First-principles data

According to hybrid DFT (HSE06), Co3 Ru1 Si4 Zr4 (P1̄, #2) (remark: doubtful: it includes the strain energy of another functional's geometry) has a mixing energy relative to ZrCoSi and ZrRuSi in the Cmcm structure of -2.563 meV/atom.